Computed values

According to DFT (r2SCAN), a defect pair of an O-site vacancy and substitutional Ga on the Zr site (V_O–Ga_Zr) in baddeleyite (ZrO2) (O site (3 × Zr, 2.05–2.16 Å), q = -1) has a ⟨q_Bader⟩ over 2 O atoms at 3.8 Å from the defect centre of -1.31 e, a net atomic charge from Bader analysis for one Zr atom 4.0 Å from the center of the defect of 2.66 e, a net atomic charge from Bader analysis for one Zr atom 4.2 Å from the center of the defect of 2.65 e, a net atomic charge from Bader analysis for one Zr atom 4.4 Å from the center of the defect of 2.67 e and a net atomic charge from Bader analysis for one Zr atom 4.8 Å from the center of the defect of 2.67 e.

At the rev-vdW-DF2 level, the reaction Al(acac)* → Al* + acac* on Al-terminated θ-CuAl2(001) precovered with 10.9 O per nm² (1.46 nm² cell, acac: acetylacetonate) (remark: this method missed its lab check on clean surfaces' barriers; the surface itself rearranges; the layer has a lower arrangement that the search missed; the saddle has no imaginary mode on a rigid slab; counts from the reactant's rearranged layer; the top may be too high, as its layer is in a higher form than the reactant's; may include a further rebuilding of the surface; the barrier may be too low, as DFT didn't follow the whole path) shows a reverse Ea relative to isolated adsorbed products of 2.54 eV.

At the vdW-DF2 level, NH2 adsorbed on bare Ir(111) (coverage 0.98 per nm², intact) shows a d_min(N_ads-Ir_surf) of 2.15 Å.

According to rev-vdW-DF2, TiHBr3 surface species on an Al3Ti(110) slab with aluminum termination has a net charge of the adsorbed species by Bader analysis of -1.55 e, a ΔΦ (after minus before adsorption) at one adsorbate per 1.4 nm² of 0.28 eV and a harmonic ν_max of the adsorbate of 1334 cm-1.

According to DFT (r2SCAN), titanium impurity at the (11-22)[1-100] symmetric tilt boundary in hexagonal close-packed ruthenium (site of lowest segregation energy, one solute atom per 0.95 nm²) has a minimum Ti-Ru distance from the solute of 2.64 Å, a Ti solute charge from Bader analysis of 1.46 e, a Hirshfeld magnetic moment of the titanium solute of 0.00 Bohr magnetons and a titanium solute atomic volume from Voronoi analysis of 14.6 Å³.

According to r2SCAN-D4//ωB97X-D3(BJ), gaseous SeF3 (name: selenium trifluoride) (remark: not checked against measurements) has a vertical ionization potential of 11.01 eV, an adiabatic ionization potential of 8.89 eV, a vertical first electron affinity of 2.34 eV and an anion VDE of 3.20 eV.

At the TASK level, an O vacancy near the interface of amorphous Al2O3 on amorphous InGaZnO4 (5.1 Å into the amorphous Al2O3 from interface 2, at a site bonded to 3 Al) (remark: one site in one model; one charge is only metastable; the same calculation in HSE06 missed its lab check) shows an Et − Ev (+1/0), a-InGaZnO4 of 2.49 eV.

At the PBE0-D3(BJ)/SMD//B3LYP-D4 level, the reaction HF + Y(OH)2(OYCl2(H2O))(H2O) → YFCl2(H2O) + Y(OH)3(H2O) in water (undissociated species, c = 1 mol/L, pure H2O as implicit solvent only) (remark: checked against only a few measurements; the continuum hydrates HF too weakly) shows a Gibbs free energy of reaction at 25 °C of -18.1 kJ/mol.